Ni2Sn2Y in C2/m
functional: r2SCAN
bulk elastic modulus: 102 GPa

KLiCdS2 in P3m1
functional: r2SCAN
bulk elastic modulus: 37 GPa

AgBa5Pd2 in I4/mcm
functional: r2SCAN
bulk elastic modulus: 21 GPa

Cu2Sn4Y3 in C2/m
functional: r2SCAN
bulk elastic modulus: 78 GPa